First-principles data

1. Zr2HfCa3As6 (#12): r2SCAN DOS at the Fermi level 0.12 per eV per atom
2. SnZn5Sc6 (#65): r2SCAN CIE 1976 lightness 77, a* value 2, CIELAB yellow-blue coordinate b* 4, C* 5
3. BiRb5O4F2 (#38): r2SCAN+rVV10 number of electrons in occupied 4p states per Rb atom 6.0, Rb 4p-band center vs. VBM (occupied states) -8.79 eV, number of electrons in occupied 6s states per Bi atom 1.0, Bi 6s-band center vs. VBM (occupied states) -7.27 eV, number of electrons in occupied 6p states per Bi atom 1.3, Bi 6p-band center vs. VBM (occupied states) -2.34 eV
4. YLa6Te8 (#225): r2SCAN+rVV10 dip position in the reflection spectrum 560 nm, reflectivity at the bottom of the spectral dip 13 %
5. CuCaGe2O6 (#15): HSE06 size of the largest magnetic moment inside any copper atomic sphere 0.79 μB
6. Mn4MgO8 (#44): r2SCAN+U energy above the hull (EAH) 60 meV per atom, crystallographic density Dx 4.31 g cm⁻³
7. K6Na2MnW6O24·12H2O (R-3m): r2SCAN+U valence band effective density of states Nv at 300 K 2.1e+20 per cm³, spacing between the uppermost valence band and the next one of like spin 0.14 eV, depth of the opposite-spin valence-band top below the VBM 0.08 eV
8. LaNi2GeP (P4/nmm): r2SCAN ⟨ε2^inter⟩ (800–2500 nm) 24
9. CeLaLi2Se4 (#10): r2SCAN+rVV10 DOS effective mass md* of the conduction band 0.74 m₀, effective density of states in the conduction band at 300 K 1.6e+19 per cm³, splitting between the lowest CB and the next like-spin CB 0.01 eV, energy of the opposite-spin conduction band minimum above the CBM 0.11 eV, hole DOS effective mass 16 m₀, valence band effective density of states Nv at 300 K 1.6e+21 per cm³
10. Ti3AsTe3 (P63/m): r2SCAN+rVV10 magnetic moment per atom 0.15 μ_B/atom
11. C7H8O3S (#19): r2SCAN+rVV10 energy above the hull (EAH) 272 meV per atom, cohesive energy Ec 4.70 eV atom⁻¹, crystallographic density Dx 1.64 g cm⁻³
12. Au4Mg2ScY (#166): r2SCAN minimum Sc–Au interatomic distance 2.79 angstrom, minimum Mg–Au interatomic distance 2.87 angstrom, minimum Y–Au interatomic distance 2.99 angstrom